Computed values

Ba2NiPd3P8 (P-4m2) by r2SCAN meta-GGA -> ΔHf -0.75 eV per atom